First-principles data

We ran r2SCAN molecular dynamics on one impact of a neutral 25 eV F atom on rearranged form of amorphous SiO2 with F (incident along the normal, on a line that passes 0.56 Å from F 1.4 Å below the top and 0.92 Å from Si 2.3 Å below the top, slab at 0 K, depths below the host's highest atom, negative above it) (remark: the slab is thin for this impact; one trajectory, not a mean; a learned potential made the glass) and found that its depth of the projectile (at 41.7 fs) is 1.36 Å, its depth of the projectile (at 100.2 fs) is 1.76 Å, its depth of the projectile (at 143.5 fs) is 1.08 Å, its depth of the projectile (at 160.8 fs) is 1.00 Å and its depth of the projectile (at 220.7 fs) is 1.12 Å.

When an O atom (bonded to 1 In and 2 Ga; 3.85 Å from the defect) at an O vacancy (charge 0; the missing O was bonded to 2 In, 1 Ga and 1 Zn; nearest metals In at 1.9 Å, Ga at 2.2 Å, Zn at 2.4 Å, In at 2.8 Å and Ga at 3.5 Å) in amorphous In-Ga-Zn oxide (In:Ga:Zn = 2:3:1) is calculated with r²SCAN (remark: not checked against measurements; a learned potential made the glass; with the core hole its sign may differ), the initial-state O 1s binding-energy shift (relative to its element's mean in the defect-free film) is -0.43 eV and the initial-state O 1s binding-energy shift (relative to the same atom without the defect) is -0.10 eV.

When held-flat layered hexagonal AlN with 6.25% O substituting on the anion sublattice and 2.08% charge-compensating vacancies on the cation sublattice (clamped to the wurtzite phase's (0001) plane at +2% biaxial strain, Al47N45O3 cell) is calculated with r2SCAN+rVV10, the volume per cation site is 18.57 Å³, the c/a ratio is 1.352 and the mean in-plane stress (positive if tensile) is -20.1 GPa.

When an interstitial Co atom in ordered Hf<sub>0.5</sub>Zr<sub>0.5</sub>O<sub>2</sub> (Cmmm) is calculated with DD-RSH-CAM (remark: a lower state may be missing; less sure for a partly filled d or f shell; this method missed its lab check), the transition level above valence band (+3/+2) is 2.02 eV, the transition level below conduction band (+3/+2) is 4.50 eV, the transition level above valence band (+2/+1) is 5.03 eV, the transition level below conduction band (+2/+1) is 1.49 eV, the transition level above valence band (+1/-1) is 6.09 eV and the transition level below conduction band (+1/-1) is 0.43 eV.

When Hf grain-boundary diffusion in fcc Rh along the Σ5 (210)[001] symmetric tilt boundary is calculated with r²SCAN (remark: this method missed its lab check; may depend on the cell's width), the activation energy including any defect formation (along [001]) is 2.28 eV, the activation energy in the easiest direction minus the bulk's is -1.26 eV and the activation energy in the easiest direction minus the bulk's, plus the segregation energy is -1.71 eV.

We ran r²SCAN on a Ge vacancy near the interface of pseudomorphic Ge on Si(001) (5.1 Å into the Ge from interface 1, at a site bonded to 4 Ge) (remark: one site in one model; one charge is only metastable; the same calculation in HSE06 missed its lab check) and found that its transition level above valence band of Ge (0/-1) is -0.12 eV.

When the ligand transfer F* + Ga(CH3)3 → CH3* + GaF(CH3)2, which hands CH3 to a top La atom (originally bonded to 9 F) on LaF<sub>3</sub>(0001) facet (1.33 nm² cell) is calculated with ωB97M-V//r2SCAN+rVV10 (remark: not checked against measurements; the ligand ends on another atom), the reaction energy (from the separated reactants to the separated products) is 1.66 eV and the desorption energy of the gaseous product is 1.01 eV.

When an Al vacancy in theta-Al<sub>2</sub>O<sub>3</sub> (on the Al site with 4 O neighbours at a mean 1.77 Å, net spin 3 μB at charge 0 and 2 μB at charge -1) is calculated with r²SCAN (remark: the spin is unsure; such values missed their lab check), the effective phonon energy (charge 0, along the 0/-1 configuration coordinate) is 46 meV, the relaxation energy (charge -1, from the geometry of charge 0) is 1.02 eV, the Huang Rhys factor (charge -1, from the geometry of charge 0) is 15, the effective phonon energy (charge -1, along the 0/-1 configuration coordinate) is 57 meV and the emission width at 0 K (electron capture at charge 0) is 0.61 eV.

We ran G0W0 from r2SCAN + r2SCAN relaxation energies on Be on Ta's site in ferroelectric LiTaO3 (R3c) (remark: a charge may not be stable; the host's gap is unsure; the carriers probably lie mostly on the host's atoms; not converged with the cell's size; not checked against measurements) and found that its transition level above valence band (+2/+1) is 1.45 eV and its transition level above valence band (+1/0) is 2.40 eV.

We ran G0W0@ωB97X-D3(BJ)//ωB97X-D3(BJ) on gaseous SnCl3(NH2) (name: amidotrichlorotin) (remark: not checked against measurements) and found that its binding energy of occupied level 2 (counted from the highest, with levels of like energy grouped) is 12.1 eV, its binding energy of occupied level 3 (counted from the highest, with levels of like energy grouped) is 12.4 eV, its binding energy of occupied level 4 (counted from the highest, with levels of like energy grouped) is 12.5 eV, its binding energy of occupied level 5 (counted from the highest, with levels of like energy grouped) is 13.9 eV, its binding energy of occupied level 6 (counted from the highest, with levels of like energy grouped) is 14.5 eV and its binding energy of occupied level 7 (counted from the highest, with levels of like energy grouped) is 17.4 eV.

We ran RPBE on r2SCAN+rVV10 geometries on a shorted capacitor of wurtzite Al0.67Sc0.33N (0001) on Pt(111) and under Ti(0001) (8 cation planes thick, ordered alloy with zigzag chains of the rarer cation, fcc Pt and hcp Ti strained to fit the film, single domain, polarized toward the top interface) (remark: the same calculation in HSE06 missed its lab check; an electrode reconstructed; an interface reacted) and found that its electron barrier (interface that the polarization points away from) is 1.31 eV, its electron barrier (interface that the polarization points toward) is 0.74 eV, its hole barrier (interface that the polarization points away from) is 1.32 eV and its hole barrier (interface that the polarization points toward) is 1.89 eV.

We ran r2SCAN with HSE06 band edges on Nb on Ge's site in diamond-cubic Ge (Fd-3m) (in the growth that favours it most, with chemical potentials relative to the elements of -0.98 eV for Nb and 0 eV for Ge) (remark: an unsure finite-size correction; not checked against measurements) and found that its formation energy with Fermi level at valence band top (charge 0) is 3.63 eV, its formation energy with Fermi level at valence band top (charge -1) is 3.79 eV and its formation energy with Fermi level in mid gap is 3.41 eV.